Computed values

1. niobium monoxide [Pm-3m], at 5 GPa: DFT (r2SCAN) λ 0.504, mean free path of electrons at 300 K 8.688 nm
2. Mn2CoZn [P4mm], at 2.5 GPa: hybrid DFT (HSE06) frequency of the lowest Γ-point optical mode (negative values denote imaginary frequencies) 152.3 cm^-1
3. MoPt [Pmma], +3.6% shear strain between [010] and [001]: MEAM (force field) frequency of the lowest Γ-point optical mode (negative values denote imaginary frequencies) 77.12 cm^-1
4. SrCaAl2Si2O8F2 [C2]: DFT (PBEsol) average ε∞ 2.975, static refractive index n(0) averaged over directions 1.725
5. BaRuAsO6 [P312]: BLYP (remark: not the ground state) magnetic moment 0.3 μ_B/atom
6. GaB2AlN3As [Pm]: DFT (r2SCAN) ρ_calc 4.719 g/cc, mean nearest-neighbour distance 1.752 Å, a-axis length 4.872 Å, unit-cell parameter b 3.093 Å, c 5.493 Å, conventional-cell β 90.04 degrees
7. CoNiAu2Sn8 [I4/mmm]: MACE-MPA-0 (machine-learned potential) isotropic shear modulus μ (Hill approximation) 19.47 GPa, Young's modulus (Voigt–Reuss–Hill average) 53.78 GPa, frequency of the highest optical mode at Γ in the computed cell 157.8 cm^-1, enthalpy of mixing ΔH_mix from the P4/mmm end members CoAuSn4 and NiAuSn4 0.890 meV atom⁻¹, Poisson's ratio (Voigt–Reuss–Hill average) 0.381, polycrystalline P-wave velocity 3.425 km s⁻¹
8. MgAu2Al [Fm-3m]: WC electronic density of states near the Fermi level (within about 0.2 eV) 0.266 states/eV per atom, Fermi velocity averaged over the Fermi surface 13.02 10⁵ m/s
9. Ba2AuCu [R3m], +2.4% uniaxial deformation along [1-100], cell otherwise fixed: DFT (PBEsol) electronic density of states near the Fermi level (within about 0.2 eV) 0.676 states/eV per atom, Fermi velocity averaged over the Fermi surface 3.470 10⁵ m/s, energy difference ΔE with respect to the unstrained lattice 3.092 meV atom⁻¹, applied uniaxial stress (σ > 0 for tension) 1.120 GPa
10. tantalum digermanide [Fddd]: GAM (remark: doubtful: it relaxed to a cell whose proportions differ from the given one's by over 8%) E_f -0.3 eV/atom
11. h-magnesium oxide, at 4 GPa: DFT (r2SCAN) calculated electronic band gap 4.3 eV; vs measured: MgO (magnesia, Fm-3m) at ambient pressure: band gap 7.8 eV
12. KSmTe2 [R-3m]: PBEsol+SOC electronic density of states near the Fermi level (within about 0.2 eV) 2.293 states/eV per atom, largest local magnetic moment (spin contribution) 5.244 μ_B, max. abs. orbital moment on a single atom 2.006 μ_B